| compound | system | method | remark | result |
|---|---|---|---|---|
| rocksalt MgO | Nb(Mg) center, charge +3, atom: Mg with 6 O at 2.02 to 2.19 Å, 3.1 Å from the defect | PBEsol ΔSCF on r2SCAN geometries | such values missed their lab check, which had only other elements; the frozen core may make Mg's shifts 10 to 20% too large | core-level Mg 2p binding-energy shift (relative to the perfect crystal) 1.27 eV |
| ZB GaAs | Si(Ga)–Mg(Ga) complex, charge 0, atom: Mg with 4 As at 2.53 to 2.57 Å, part of the defect | HSE06 ΔSCF on r2SCAN geometries | such values missed their lab check, which had only other elements; one k-point can split like atoms by about 0.3 eV; the frozen core may make Mg's shifts 10 to 20% too large | core-level Mg 2p binding-energy shift (relative to Mg on Ga's site at charge -1) 0.31 eV |